DFT results

DFT-PBEsol predicts that NbSiC2 (R3m, #160) (Pm-type order, 50% pairs of dissimilar atoms) has a calculated energy gap of 0.0 eV.